Crystal & Symmetry & Case & Functional & Remark & Result & experiment \\
\hline
NdCo4B & P6/mmm & - & r2SCAN & 4f moments left out; the magnetic order is undecided & site magnetic moment (max.) 1.93 μB; spontaneous magnetization 0.67 T; spin polarization ratio at the Fermi energy (absolute value) 31 % & ordered moment 2 μB (for Nd, 2 K, 1b site), saturation moment per atom 0.967 μB \\
Gd2Pd2O7 & P21 & (001) surface & r2SCAN & - & E$_{surf}$ 0.99 J/m² & - \\